Simulation summary

We ran DLPNO-CCSD(T)/CBS//B3LYP-D4 plus ωB97M-V/SMD solvation on the aqueous reaction HF + H14OSi9 (SMILES O[Si]12[SiH2][SiH]3[SiH2][SiH]([SiH2][SiH]1[SiH2]3)[SiH2]2) → H15FOSi9 (SMILES O[Si]1(F)[SiH2][SiH]2[SiH2][SiH2][SiH2][SiH]([SiH2]2)[SiH2]1) (undissociated molecules at 1 mol/L in pure water, no explicit solvent) (remark: checked against only a few measurements; the continuum hydrates HF too weakly) and found that its Gibbs energy of reaction at 25 °C is -96.8 kJ/mol.